First-principles data

According to PBE, the hafnium zirconium oxide HfZrO4 (I41/a) (remark: doubtful) has a hole effective mass (harmonic mean over directions) of 1.583 m_e.

At the PBE level, the indium gallium aluminum oxide In2GaAlO6 (P-6m2) shows a hole effective mass (harmonic mean over directions) of 1.843 m_e.